DFT results

LiCuIn2Te4 in I-4
functional: r²SCAN
calculated band gap Eg: 1.01 eV

V2MoFe in Fm-3m
functional: HSE06
calculated band gap Eg: 0.00 eV

BaCaZnBiAs in Cmc2_1
functional: HISS
calculated band gap Eg: 0.75 eV

ZnAl2GeO6 in R3, fixed ZnAl2SnO6 cell
functional: r²SCAN
calculated band gap Eg: 3.74 eV

MgNb2S6 in C2/m
functional: HSE06
calculated band gap Eg: 2.05 eV

CaZn7O8 in P3m1, +2.25% biaxial strain in the (10-10) plane
functional: PBE0
calculated band gap Eg: 3.37 eV

Hf3S4Te2 in C2/m, (100) in-plane biaxial strain of +1%
functional: HSE06+D3(BJ)
calculated band gap Eg: 0.00 eV

LaAgMg3In2 in P-4m2
functional: HSEsol
calculated band gap Eg: 0.00 eV

TiIn in P21/m
functional: HSE06
calculated band gap Eg: 0.00 eV

Co2PtPdSi2 in P4mm, ε = +2.25% along [110], all other strain components zero
functional: r²SCAN
calculated band gap Eg: 0.00 eV

NaYO2 in P6_3/mmc, uniaxial strain ∥ [11-20]: +2%
functional: DSH
calculated band gap Eg: 7.01 eV

HgZn3Se2Te2 in P3m1
functional: HSE06
calculated band gap Eg: 0.45 eV